Simulation summary

GeSb2Te in R3m, temperature: 600, bands: hse06, carriers: electrons, doping: 19
functional: phonons at Γ and the response to a field (r²SCAN)
εs (AMSET input): 28.4
effective energy of the polar optical phonons: 16 meV

K2Sn2O3 in I2_13, wavelength: 580, thickness: 600, diameter: 10, bias: 0.5, gap: G0W0, bands: semilocal
functional: a photodiode's simulation (drift-diffusion, with G0W0's gap and AMSET on r²SCAN's bands)
remark: for evenly absorbed light, since the calculation absorbs none
photodiode cut-off frequency: 14.15 GHz
J_sat: 3214.5 A/cm²

CsRb4Li4Mg6H7F14 in Cmmm
functional: r²SCAN+rVV10
theoretical density: 3.50 g/cc
formation energy with respect to competing phases: 44 meV atom⁻¹
cohesive energy: 3.83 eV/atom

Pb2NiTeO6 in C2/m
functional: HSE06
computed minimum direct band gap: 3.53 eV
computed band gap with SOC: 3.51 eV
theoretical density: 9.12 g/cc
formation energy with respect to competing phases: 46 meV atom⁻¹

(120)-oriented Fe2RuTe3Se3 surface in Pmn2_1, non-spin-polarized
functional: r²SCAN+rVV10
surface energy: 1.11 J m⁻²

(210)-oriented SnTe3 surface in P4/mmm
functional: r²SCAN+rVV10
surface energy: 0.33 J m⁻²

Cu2MnTi2O8 in C2
functional: derived from displacements and Berry phases for the dielectric response (r²SCAN+U)
lowest polar phonon frequency: 121 cm⁻¹

Ta3N4 in I-4m2
functional: r²SCAN+rVV10
average volume per atom: 10.8 Å³ per atom

Sc3Rh4Al in P4/nmm
functional: r2SCAN
theoretical density: 7.61 g/cc
formation energy with respect to competing phases: 19 meV atom⁻¹
cohesive energy: 5.78 eV/atom
density of states at the Fermi level: 0.23 per eV per atom

Ta9Ir8AuGa2Si7 in I-4m2
functional: r2SCAN
average volume per atom: 17.5 Å³ per atom

(0001)-oriented NaCu3S2 surface in R-3m
functional: r²SCAN+rVV10
VBM depth below vacuum: 3.47 eV

ZrNb3O6 in R-3, (21-31) surface
functional: r2SCAN
surface energy: 1.26 J m⁻²

MgNb2O4 in Pnnm, gap: G0W0, wavelength: 1550, thickness: 500
functional: r²SCAN with independent particles and G0W0's gap, at long wavelengths
independent-particle refractive index in the long-wavelength limit: 2.78
long-wavelength birefringence in the independent-particle approximation: 0.965

Li3Nb2Mo2Ru4GaGe3 in Cm
functional: HSE06
average volume per atom: 14.2 Å³ per atom

SrAgTeF in P4/nmm
functional: harmonic phonons in HSE06 (as a correction to r²SCAN's)
first moment of the normalized HSE06 phonon DOS: 125 cm⁻¹
HSE06 zero-point energy: 23.2 meV atom⁻¹
minimum phonon frequency over cell-doubling q-points from HSE06 (negative values denote imaginary frequencies): 31 cm⁻¹
upper limit of the phonon spectrum calculated with HSE06: 336 cm⁻¹
per-axis RMS thermal displacement of Te atoms at 0 K from HSE06: 0.0404 Å
HSE06 mean force constant of Te: 81 N/m

CuTaO3 in R-3c, temperature: 300
functional: HSE06
lattice thermal conductivity along the c axis at 300 K (BTE, HSE06): 6.30 W/m·K

CaLa2CeN4 in C2/m
functional: r2SCAN
computed band gap Eg: 1.03 eV

α-AgGaO2 in R-3m
functional: r²SCAN+rVV10
heat of formation: -1.47 eV/atom

TiNb2C3 in I4_1/amd
functional: r2SCAN
spread of the SC gap Δ(k) over the FS (r2SCAN, incl. any SOC correction): 41 %
r2SCAN London penetration depth λL in the clean limit, including any SOC correction: 44 nm
coherence length ξ of the defect-free superconductor from r2SCAN, with any correction for spin-orbit interaction: 81 nm
λep⟨(ħω)²⟩ in r²SCAN, including any correction for spin–orbit coupling: 1298 meV²
Allen–Dynes logarithmic average frequency: 33.2 meV

Cs2RbSrSiS4I in P2_1/c, temperature: 300
functional: r2SCAN
c-axis κ_lat at 300 K from first-principles Boltzmann transport (r²SCAN): 0.30 W/m·K

(B3P4H16)(BF4) in P2_1/m, (100) slab
functional: r²SCAN+rVV10
VBM depth below vacuum: 6.97 eV

LuYCo4 in P-3m1
functional: r2SCAN
theoretical density: 9.09 g/cc
formation energy with respect to competing phases: 30 meV atom⁻¹
cohesive energy: 4.70 eV/atom
density of states at the Fermi level: 0.73 per eV per atom

(121)-oriented CoNi4 surface in I4/m
functional: r2SCAN
electron work function: 4.94 eV

Zn2Ga10SiAs2Te13 in P1
functional: r2SCAN
computed minimum direct band gap: 1.09 eV

LiNi3Zn2 in P-3m1
functional: r2SCAN
heat of formation: -0.16 eV/atom

HfZrO2 in P321
functional: r2SCAN
shear modulus G: 132 GPa
elastic modulus: 330 GPa

γ-Ca3(PO4)2
functional: HSE06
computed band gap Eg: 7.48 eV

BaCa2Bi3 in Cmcm
functional: rev-vdW-DF2
heat of formation: -0.83 eV/atom

Ti2O3 in C2/c
functional: r²SCAN+U
K0: 181 GPa
expt.: Ti2O3 (R-3c): bulk modulus 208 GPa

NaBiSiS4 in P4/nnc
functional: r2SCAN
heat of formation: -0.76 eV/atom

La2YMg2 in R-3m, spin-orbit: if heavy
functional: r²SCAN with the coupling to phonons
linear specific heat coefficient γel (r2SCAN, incl. any SOC correction): 16.11 mJ/(mol K²)

Cs2ZrO3 in Cmcm
functional: r²SCAN+rVV10
shear modulus G: 22 GPa
elastic modulus: 57 GPa